According to GGA-PBEsol, Mo-alloyed Cu(111), with a top-layer Mo fraction of 0.25 (remark: the added element's arrangement is assumed) has a d-band centre of top-layer Cu with respect to E_F of -2.92 eV and a d-band centre of top-layer Mo with respect to E_F of -0.54 eV.